Computed values

According to MS2, I$_{Se}$ (next to 2 Ga and 4 In) in ordered In$_{0.5}$Ga$_{0.5}$Se (P4/mmm, tetragonal) (on 1 of 16 sublattice sites) has a density of states within about 0.4 eV of the Fermi level of 0.404 states/eV per atom.
At the GGA-PBEsol level, fcc Ni(001) surface (8.7 Å thick layer) shows a work function of 5.05 eV. In experiments on the (001) surface of Ni (Fm-3m), the work function is 5.22 eV ((001) face).